First-principles data

compound; symmetry; functional; remark; V/N [Å^3/atom]
monoclinic ordered Cs0.2Rb0.8F; C2/m; MACE-MPA-0 (machine-learned potential); -; 24.4
orthorhombic BaHfF6; Cmme; r2SCAN; doubtful: two programs disagree under PBEsol; 14.7